DFT results

formula; space group; functional; r2SCAN-calculated gap including spin-orbit effects [eV]; experiment
aluminum phosphate; Ima2; r2SCAN + SOC; 6.35; AlPO4 (phase not stated): optical gap = 8.1 eV